First-principles data

## Br-passivated Si(001)-(2×1), neutral S atom on Si's site, 2.36 nm² cell
r2SCAN+rVV10 results
remark: includes a rearrangement of the surface
mean S–host bond length with S in the top atomic layer: 2.33 Å
average S bond length to host neighbours, layer 3 (under a dimer row): 2.29 Å